Computed values

Task: estimate the PBEsol with a finer k-mesh on r2SCAN+rVV10 geometries result for a shorted capacitor of polar (Pca21) Hf0.5Zr0.5O2 (111) between Ru(0001) electrodes (6 cation planes thick, ordered alloy, hcp Ru strained to fit the film, abrupt single-domain model, polarization counted from cubic fluorite, with Ta in place of all the outermost cations and 1/2 O added for each outermost cation at its top interface, at the top electrode) (remark: the same calculation in r2SCAN+rVV10 missed its lab check; includes any change in the interface's bonding).
Answer: change in electron Schottky barrier height on polarization reversal (P away from minus toward the electrode) -0.12 eV